Computed values

crystal & space group & system & functional & remark & result \\
\hline
RbSrCO$_{3}$F & #187 & +2% biaxial strain in the (10-10) plane, other dimensions held & r2SCAN+D3(BJ)-ATM & - & ε(0) 7.2 \\
TiAlAg$_{2}$ & #63 & - & PBEsol & - & V/N 16.2 A^3/atom \\
CdHgZn$_{2}$Te$_{3}$Se & #8 & - & Stillinger-Weber (force field) & - & compression modulus 51 GPa \\
Mg$_{2}$CdZnO$_{4}$ & #166 & at 10 GPa & HSE06 & - & calculated band gap E$_{g}$ 3.71 eV \\
BaGaPO & P3m1 & - & evGW@r2SCAN & - & calculated smallest valence-to-conduction band gap at the same k-point 3.048 eV \\
InFeB$_{2}$O$_{6}$ & #148 & +1% uniaxial strain along [11-20] & PBEsol & not the ground state & frequency of the lowest Γ-point optical mode (negative values denote imaginary frequencies) 169.6 1/cm \\
Sr$_{4}$Au$_{4}$AsP$_{3}$ & #44 & - & HISS & doubtful: it includes the strain energy of another functional's geometry & mixing energy relative to SrAuP and SrAuAs in the Cmc21 structure 1.166 meV/atom \\
NbIrPb & #216 & - & LDA & - & V/N 20.1 A^3/atom \\